First-principles data

r2SCAN meta-GGA gives an O vacancy near the interface of amorphous HfO2 on amorphous InGaZn4O7 (0.6 Å into the amorphous InGaZn4O7 from interface 1, at a site bonded to 1 Ga + 1 Hf + 1 Zn, Fermi level at the VBM of amorphous InGaZn4O7, against O2 molecules) (remark: one site in one model; a nearby site is lower; a lower state of another sort isn't counted; includes a wider rearrangement of the stack; not converged with the cell's size; a lower structure may be missing; not checked against measurements) a ΔH_f (q = +2) of 0.86 eV.
RPBE//rev-vdW-DF2 predicts that Ti(CH₃)(NH₂)Cl₃ adsorbed on the N/Ti-terminated TiN(100) surface (remark: the same calculation in rev-vdW-DF2 missed its lab check) has a ΔE_f (vs. Ti(s), CH₄(g), HCl(g), NH₃(g), H₂(g)) of -4.71 eV.
RPBE//rev-vdW-DF2 predicts that Al(CH3CH(CH2)CH3)Cp adsorbed on Al-terminated γ-TiAl(110) (remark: the same calculation in rev-vdW-DF2 missed its lab check) has a ΔE_f (vs. Al(s), CH₄(g), H₂(g)) of 9.54 eV.
RPBE//rev-vdW-DF2 predicts that O atom adsorbed on Ru(0001) at a CO precoverage of 3.9 nm⁻² (simulation cell of 1.02 nm² in the surface plane) (remark: the same calculation in rev-vdW-DF2 missed its lab check on clean surfaces) has a ΔE_f [H₂O(g)/H₂(g) reference] of 0.00 eV and an adsorption energy difference from the bare surface (positive if weaker) of 0.19 eV.